[HSE06] palladium silver telluride (Pd₅Ag₂Te) (#107), I on the Te site (ITe), 1 out of 4 (remark: doubtful: it includes the strain energy of another functional's geometry): substitution energy = 1.7 eV
[r2SCAN+rVV10] ZrPt₃Se₅Te₃ (#156), I on the Se site (ISe) (site 5 of 5), 1 out of 15: substitution energy = 0.3 eV
[BEEF-vdW] Ti-Cu-Al compound Ti₄CuAl₃ (#123), Sn on the Al site (SnAl) (site 2 of 2), 1 out of 12 (remark: doubtful: it includes the strain energy of another functional's geometry): substitution energy = 0.4 eV
[PBEsol] LaLuSc2O6 (Imm2), Mg substituting for Sc, 1 in 6: substitution energy = 4.6 eV
[SevenNet-l3i5 (machine-learned potential)] sodium gold germanide (NaAuGe) (#44), Zn on the Au site (ZnAu), 1 out of 8: substitution energy = 0.3 eV
[PET-OMat-S (machine-learned potential)] CuAu-ordered CuInS₂, Ti on the In site (TiIn), 1 out of 8: substitution energy = -1.2 eV
[r2SCAN+D3(BJ)-ATM] calcium oxide (CaO), Si on the O site (SiO), 1 out of 16: substitution energy = 11.3 eV
[HSE06] zinc titanium niobium oxide (ZnTiNb₂O₈) (#3), Cd on the Zn site (CdZn), 1 out of 4: substitution energy = 0.8 eV